Within transition-state theory on optB88-vdW//r2SCAN+rVV10 (no better than guessing on published processes), the initial uptake of dichlorobis(cyclopentadienyl)hafnium with no inhibitor on clean platinum (111) versus OH-terminated amorphous SiO2 (4.1 OH/nm²) (10 Pa precursor partial pressure) (remark: r2SCAN+rVV10 missed its lab check on sticking probabilities; first steps on ideal surfaces, not a film's selectivity; one patch of a glass that a learned potential made; the limits are for a further step that takes 1 s or no time; the reference surface relaxed to a lower form; the slab has a lower form; this approach missed its lab check on selectivity; uptake on Pt(111) may be too high; uptake on SiO2 may be too low) is found to have a lower limit of log10 of the uptake rate on Pt(111) over that on SiO2 (150 °C) of 0.0 and a upper limit of log10 of the uptake rate on Pt(111) over that on SiO2 (150 °C) of 1.1.